r2SCAN+rVV10 gives Cu2GaS3 (Cc) a theoretical density of 4.51 g/cm3, a formation energy with respect to competing phases of -4 meV/atom, an E_coh per atom of 4.00 eV atom⁻¹ and a total density of states (TDOS) at EF of 0.48 per eV per atom.
r2SCAN predicts that Tl2Ti4O9 (C2/m) has a theoretical density of 5.88 g/cm3, a formation energy with respect to competing phases of 1 meV/atom and an E_coh per atom of 6.07 eV atom⁻¹.
r2SCAN+rVV10 predicts that AuBiO3 (Pnma) has a theoretical density of 10.43 g/cm3, a formation energy with respect to competing phases of 40 meV/atom and an E_coh per atom of 3.75 eV atom⁻¹.
r2SCAN gives Ge3U (C2/m) a theoretical density of 9.41 g/cm3, an E_coh per atom of 4.47 eV atom⁻¹ and a total density of states (TDOS) at EF of 0.554 per eV per atom. In experiments on Ge3U (Cu3Au type, Pm-3m), the density is 10.245 g/cm³ (X-ray).
r2SCAN predicts that Hf5N7Sr (Cmcm) has a theoretical density of 10.73 g/cm3, a formation energy with respect to competing phases of -7 meV/atom, an E_coh per atom of 7.05 eV atom⁻¹ and a total density of states (TDOS) at EF of 0.11 per eV per atom.
optB86b-vdW predicts that AsGaSZn (R3m) has a theoretical density of 4.67 g/cm3 and a formation energy with respect to competing phases of 33 meV/atom.
r2SCAN gives Ba3La2O6 (P-3m1) a theoretical density of 6.13 g/cm3 and a formation energy with respect to competing phases of 12 meV/atom.
r2SCAN gives PaRh2Y (Fm-3m) a theoretical density of 10.80 g/cm3, a formation energy with respect to competing phases of 251 meV/atom, an E_coh per atom of 6.01 eV atom⁻¹ and a total density of states (TDOS) at EF of 1.30 per eV per atom.
r2SCAN predicts that C2H4N4 (Cc) has a theoretical density of 1.36 g/cm3, a formation energy with respect to competing phases of 258 meV/atom and an E_coh per atom of 4.31 eV atom⁻¹.
r2SCAN predicts that O5UW (P222_1) has a theoretical density of 8.41 g/cm3, a formation energy with respect to competing phases of 4 meV/atom and an E_coh per atom of 6.85 eV atom⁻¹.
LDA gives orthorhombic Ge3Ru2 a theoretical density of 9.51 g/cm3 and a formation energy with respect to competing phases of -81 meV/atom. As measured, it has a density of 9.23 g/cm³ (orthorhombic Ge3Ru2 type, X-ray density).
r2SCAN gives AlAsCrO3Sr2 (P4/nmm) a theoretical density of 5.22 g/cm3, a formation energy with respect to competing phases of 11 meV/atom, an E_coh per atom of 5.19 eV atom⁻¹ and a total density of states (TDOS) at EF of 0.14 per eV per atom.
r2SCAN+rVV10 gives SnTe4Zr (Cmc2_1) a theoretical density of 6.23 g/cm3, a formation energy with respect to competing phases of 5 meV/atom and an E_coh per atom of 3.89 eV atom⁻¹.
r2SCAN gives Bi16O56Ti15Zr (P-1) a theoretical density of 7.39 g/cm3, a formation energy with respect to competing phases of 41 meV/atom and an E_coh per atom of 5.49 eV atom⁻¹.
r2SCAN gives SrZn2 (Imma) a theoretical density of 5.18 g/cm3, a formation energy with respect to competing phases of -11 meV/atom, an E_coh per atom of 1.83 eV atom⁻¹ and a total density of states (TDOS) at EF of 0.52 per eV per atom.
r2SCAN+rVV10 gives Se5V (C2/m) a theoretical density of 5.10 g/cm3, a formation energy with respect to competing phases of 212 meV/atom and an E_coh per atom of 3.29 eV atom⁻¹.
r2SCAN predicts that Ca2O8Ti3 (C2/m) has a theoretical density of 3.66 g/cm3, a formation energy with respect to competing phases of 8 meV/atom and an E_coh per atom of 6.56 eV atom⁻¹.
r2SCAN predicts that C-type lutetium pyrosilicate has a theoretical density of 6.24 g/cm3, a formation energy with respect to competing phases of -20 meV/atom and an E_coh per atom of 6.93 eV atom⁻¹. In the lab, it shows a density of 6.23 g/cm³ (thortveitite type, monoclinic).
r2SCAN gives Mg2SnS4 (Pnma) a theoretical density of 3.21 g/cm3, a formation energy with respect to competing phases of 10 meV/atom and an E_coh per atom of 3.80 eV atom⁻¹. Experiment gives it a density of 3.237 g/cm³ (orthorhombic, single crystal, calculated from X-ray cell).
r2SCAN gives O6PbSnTi2 (Amm2) a theoretical density of 6.40 g/cm3, a formation energy with respect to competing phases of 46 meV/atom and an E_coh per atom of 5.76 eV atom⁻¹.
r2SCAN gives InScSe3 (Fddd) a theoretical density of 5.15 g/cm3, a formation energy with respect to competing phases of 68 meV/atom and an E_coh per atom of 4.06 eV atom⁻¹.
r2SCAN+U+rVV10 predicts that EuGdCuO4 (I4mm) has a theoretical density of 8.16 g/cm3 and a formation energy with respect to competing phases of -1 meV/atom.
r2SCAN predicts that N4O2Ti9 (P-3c1) has a theoretical density of 5.17 g/cm3, a formation energy with respect to competing phases of 42 meV/atom, an E_coh per atom of 6.30 eV atom⁻¹ and a total density of states (TDOS) at EF of 0.42 per eV per atom.
r2SCAN predicts that N36NbW17Zn18 (P-6m2) has a theoretical density of 11.46 g/cm3, a formation energy with respect to competing phases of 41 meV/atom, an E_coh per atom of 5.16 eV atom⁻¹ and a total density of states (TDOS) at EF of 0.04 per eV per atom.